Computed values

Within r²SCAN, the (100) surface of LaCuIrGe2 in I-4m2 (8.3 Å film) is found to have a work function of 3.64 eV.

Within LDA, the (112̄0) surface plane of Al₂PAs in R3̄m (7.2 Å thick) is found to have a work function of 4.97 eV.

The (100) surface plane of In₃Ti₄Hf₂ in C2/m (6.9 Å thick) was studied in HSEsol, where its work function equals 4.05 eV.

Within PBEsol, the (010) surface plane of Al₄Cu₂Ti₃ in C2/m (4.2 Å thick) is found to have a work function of 4.52 eV.